Simulation summary

r2SCAN+rVV10 predicts that the reaction O-[C5H13O2Si]* + MoO2Cl2 → O-MoOCl2(O[C5H13O2Si])* at a full inhibitor layer of trimethoxy(propyl)silane (bound by Si(nPr)(OMe)3 + H* → SiC5H13O2* + CH4O; 1.6 per nm²) on amorphous Ta2O5 with 4.7 OH per nm² (1.27 nm² cell) (remark: one patch of a glass that a learned potential made; the slab has a lower form) has a Bader charge of the reacting Si atom at the transition state of 3.20 e and a Bader charge of the reacting Mo atom at the transition state of 2.60 e.
r2SCAN + a Boltzmann size-effect model gives B2 ScCu (single-crystalline, (001) top surface, in-plane current with I ⟂ [100], specularity parameter p = 0 at all surfaces) (remark: not checked against measurements; its bulk resistivity comes from a calculation that missed its lab check) a square-wire resistivity at 295 K (5 nm wide) of 33.1 μΩ cm, a square-wire resistivity at 295 K (10 nm wide) of 27.7 μΩ cm and a square-wire resistivity at 295 K (20 nm wide) of 25.1 μΩ cm.
r2SCAN + transition-state theory with a kT/h prefactor gives V_O near the a-Al<sub>2</sub>O<sub>3</sub>/a-InGaZn<sub>4</sub>O<sub>7</sub> interface (6.7 Å into the amorphous InGaZn4O7 from interface 2, total charge +1, reaction: H in the O vacancy → the vacancy + H on a nearby anion) (remark: one path at one site in one model; the products have a lower arrangement; not checked against measurements) a log10 of the zero-point-corrected reverse rate per second (at 125 °C) of -4.4 and a log10 of the zero-point-corrected reverse rate per second (at 400 °C) of 2.9.
PBE0-D3(BJ)//ωB97X-D3(BJ) (ωB97X-V for some structures) predicts that the reaction of WCl<sub>6</sub> with CH<sub>3</sub>OH to form W(CH<sub>3</sub>O)Cl<sub>5</sub> and HCl in the gas phase (remark: the same calculation in ωB97M-V missed its lab check on activation energies; part of the path wasn't followed, so the barrier may be higher) has an activation enthalpy at 298 K (from separated reactants, singlet path) of 65.5 kJ/mol.
ωB97M-V//ωB97X-D3(BJ) predicts that the formation of the CO⁺/RhCl(CO)⁻ ion pair in electron collisions with free RhCl(CO)<sub>2</sub> molecules (remark: not checked against measurements) has a thermochemical threshold energy at 0 K of 13.13 eV.
RPBE gives the Σ19(532)[-111] symmetric tilt GB in bcc Nb (remark: not checked against measurements; may depend on the cell's size) a work of separation of 3.52 J/m².
r2SCAN + T-matrix and Boltzmann transport predicts that Ti on the Ga site in zinc blende GaP (charge state +1, free-carrier scattering neglected, defect concentration 1 × 10²⁰ cm⁻³) (remark: this method missed its lab check on dopants that give free carriers; the defect's scattering is probably a little low) has a mean phonon-defect scattering rate from the force-constant change alone (0.5 THz) of 0.020 ns⁻¹, a mean phonon-defect scattering rate from the force-constant change alone (1 THz) of 0.36 ns⁻¹, a mean phonon-defect scattering rate from the force-constant change alone (1.5 THz) of 2.3 ns⁻¹, a mean phonon-defect scattering rate from the force-constant change alone (2 THz) of 9.9 ns⁻¹ and a mean phonon-defect scattering rate from the force-constant change alone (3 THz) of 47 ns⁻¹.
r2SCAN meta-GGA gives Si on the W site in WC in #187 (chemical-potential range limited by precipitation of the pure elements or by vacancies forming spontaneously, without other compounds as competing phases) (remark: not checked against measurements) a solution energy (W-rich, Si from bulk Si) of 4.47 eV and a solution energy (C-rich, Si from bulk Si) of 4.01 eV.